Simulation summary

formula & space group & case & theory & result \\
\hline
CoRu$_{3}$In & Cm, monoclinic & (100) slab & r²SCAN & hydrogen adsorption energy calculated with the r²SCAN functional -0.40 eV; nitrogen adsorption energy calculated with the r²SCAN functional -1.02 eV; r2SCAN-calculated ΔΔE_ads(H − N) 0.623 eV \\
Nb$_{5}$Si$_{3}$N & P6$_{3}$/mcm, hexagonal & (11-22) slab & RPBE & E$_{ads}$(O) from RPBE -1.59 eV \\